[DFT-PBE] Ga2SeS, 2D form (remark: doubtful): electron affinity (EA) = 4.1 eV
[DFT (r2SCAN)] Bi2Sb4Te9, sheet: electron affinity (EA) = 4.3 eV